DFT results

Formula  Case  Functional  Remark  Ground-state q_Bader(C) [e]  Bader charge of C with the core hole (hole charge included) [e]  Change in adsorbate Bader electron population from the ground state to the core-hole state (overestimates electron transfer)  Full span of initial-state C 1s XPS shifts within the set of like atoms (highest − lowest) [eV]
dried a-SiO₂ with strained, exposed Si atoms and 1.4 free OH groups per nm²  C atom (bonded to 2 H, C and N; one of 3 alike) of intact adsorbed NEt3, adsorption density 0.69 nm⁻²  r2SCAN on r2SCAN+rVV10 geometries  one small patch, and a learned potential made the glass; the surface is metastable, as it has a lower form  0.28  -0.80  0.09  0.17